At the r2SCAN's bands fitted to HSE06's (with spin-orbit coupling) level, pyrite platinum diphosphide shows a HSE06+SOC band gap of the bands used (negative for band overlap) of 1.79 eV.
According to r2SCAN's bands fitted to HSE06's (with spin-orbit coupling), Ga2Te5 (digallium pentatelluride) in I4/m (temperature: 600, bands: hse06, doping: 19) has a HSE06+SOC band gap of the bands used (negative for band overlap) of 1.44 eV.
At the r2SCAN's bands fitted to HSE06's (with spin-orbit coupling) level, In5Ga2N7 in P31 (temperature: 600, bands: hse06, doping: 19) shows a HSE06+SOC band gap of the bands used (negative for band overlap) of 1.01 eV.
According to r2SCAN's bands fitted to HSE06's (with spin-orbit coupling), CaZn2As2 in P-3m1 (temperature: 600, bands: hse06, doping: 19) has a HSE06+SOC band gap of the bands used (negative for band overlap) of 1.18 eV.